Simulation summary

We ran PW6B95-D3(BJ)//ωB97X-D3(BJ) (ωB97X-V for some structures) on gas-phase ligand exchange between Co(CH2CHCH2)(CO)3 and AlH(CH3)2 to form CoH(CO)3 and Al(CH2CHCH2)(CH3)2 (remark: not checked against measurements; the saddle lies below the separated products) and found that its activation enthalpy ΔH‡ at 298 K for the singlet pathway from isolated reactants is 34.3 kJ mol⁻¹.
When the ligand swap between Si(CH3)3(N(CH3)2) and GeH4 in the gas phase, forming SiH(CH3)3 + GeH3N(CH3)2 is calculated with PBE0-D3(BJ)//ωB97X-D3(BJ) (remark: not checked against measurements), the activation enthalpy ΔH‡ at 298 K for the singlet pathway from isolated reactants is 156.0 kJ mol⁻¹.
When the gas-phase oxidative addition Rh(hfac)(CO)2 + N2H4 → Rh(hfac)(NH2)2(CO)2 (hfac: hexafluoroacetylacetonate) is calculated with r2SCAN-D4//ωB97X-D3(BJ) (remark: the same calculation in ωB97M-V missed its lab check on activation energies; spin-contaminated), the activation enthalpy ΔH‡ at 298 K for the singlet pathway from isolated reactants is 144.4 kJ mol⁻¹.
When the gas-phase insertion pathway from SiF4 + SiF2 to SiF3SiF3 is calculated with PW6B95-D3(BJ)//ωB97X-D3(BJ) (remark: the same calculation in ωB97M-V missed its lab check on activation energies), the activation enthalpy ΔH‡ at 298 K for the singlet pathway from isolated reactants is 73.5 kJ mol⁻¹.